r²SCAN+rVV10 predicts that CaInPuBr6 (calcium indium plutonium bromide) (P-31c) has a magnitude of ms(Pu) with SOC of 4.64 μ_B and a total spin moment (SOC included) of 4.86 μB per formula unit.